First-principles data

Compound, Symmetry, Case, Functional, Result
Co5Pd3, "I4/mmm, No. 139", -, DFT-PBEsol, DOS within ~0.4 eV of EF 1.117 states/eV per atom; spin polarization around the Fermi energy -70.59 %; Voigt–Reuss–Hill shear modulus 107.5 GPa; Young's modulus (Voigt–Reuss–Hill average) 276.6 GPa; elastic stiffness coefficient c11 393.4 GPa; elastic stiffness coefficient c12 95.87 GPa
Br4OTlW, "P-1, No. 2", "P_{O}, 1-in-4 replacement", optB88-vdW, DOS within ~0.4 eV of EF 0.471 states/eV per atom